LDA on r2SCAN+rVV10 geometries run on short-circuited TiN(111)/Hf₀.₅Zr₀.₅O₂(001)/TiN(111) capacitor with a polar Pca2_1 film and Ti-terminated electrodes, 8 cation planes thick, ordered alloy, rock-salt TiN strained to fit the film, single domain, polarization counted from cubic fluorite, with Sn in place of all the outermost cations at its top interface, polarized toward the top interface (remark: not checked against measurements; an interface reacted) finished: normal component of the electric field within the film (negative if directed against the polarisation) = 4.3 MV/cm